DFT results

compound; space group; system; method; density of states within about 0.2 eV of the Fermi level [states/eV per atom]
Ni3Hg2Ga; P4/mmm; +1.5% strain applied along the [110] axis; SCAN; 0.558